Computed values

Crystal  Symmetry  Method  Remark  Result
Mg2HfZrPt4  P4/mmm  PET-MAD-S 1.6 (machine-learned potential)  -  lowest ω_opt(Γ) (< 0 if imaginary) -27.70 cm⁻¹
tetragonal FeCo₂Sn₄  I4/mmm, No. 139  r²SCAN  doubtful  lowest ω_opt(Γ) (< 0 if imaginary) -35.38 cm⁻¹
tetragonal NaRbK₂OI₂  I4mm, No. 107  r²SCAN  -  lowest ω_opt(Γ) (< 0 if imaginary) 22.00 cm⁻¹; mean high-frequency relative permittivity 2.864; directionally averaged long-wavelength refractive index 1.692
hexagonal WSnMo₂S₈  P6̄m2, No. 187  r2SCAN+D3(BJ)  -  lowest ω_opt(Γ) (< 0 if imaginary) 18.27 cm⁻¹